First-principles data

* α-quartz SiO2 (space group P3221), C on O's site next to interstitial Cu, charge 0, spin 1/2, about C1 symmetry, nucleus: Cu with 1 C at 1.82 Å and 1 O at 1.94 Å, part of the defect, 1.82 Å from the atom with the most spin: PBEsol on HSE06 geometries (remark: transition-metal guests' couplings missed their lab check; much of the isotropic part may be the PAW potential's error; the orbital term is left out, and may be large) ⁶³Cu isotropic hyperfine constant -160 MHz